Calculated properties

Compound, Symmetry, Case, Method, Density of states within about 0.4 eV of the Fermi level [states/eV per atom]
NbCo₆Si₅, No. 65, at p = 6 GPa, r²SCAN+rVV10, 0.649